HSE06 gives ordered Hg0.25Zn0.75S0.25Te0.75 in R3m a computed band-gap energy of 0.55 eV.